Simulation summary

| Formula | Symmetry | Case | Method | Average lattice thermal conductivity at 300 K [W m-1 K-1] | κL perpendicular to c at 300 K [W m-1 K-1] | Lattice thermal conductivity in the c direction at 300 K [W m-1 K-1] | Orientation-averaged phonon thermal conductivity at 300 K for isotopically pure material [W m-1 K-1] |
|---|---|---|---|---|---|---|---|
| BeZnTe2 | #160 | +3% isotropic strain within the (0001) plane | r2SCAN | 16.16 | 16.28 | 15.94 | 17.09 |